Hf3Ta2Ga3 intermetallic (space group P63/mcm), silicon incorporated on the gallium sublattice, 1 in 12 by r2SCAN+SOC => density of states within about 0.4 eV of the Fermi level 0.464 states/eV per atom
manganese ditelluride (space group P-3m1) by DFT (LDA) => density of states within about 0.4 eV of the Fermi level 0.688 states/eV per atom, spin polarisation near the Fermi level -4.24 %, largest spin moment on one atom 3.265 μB [experiment: MnTe2 (pyrite, Pa-3): ordered moment = 5 μB (for Mn)]
Ga2GeBi (space group I-42d), neutral interstitial argon atom, 32-atom cell by hybrid DFT (HSE06) => density of states within about 0.4 eV of the Fermi level 0.277 states/eV per atom
Rh3IrGe4 (rhodium iridium germanide) (space group Pm) by DFT (PBEsol) => density of states within about 0.4 eV of the Fermi level 0.466 states/eV per atom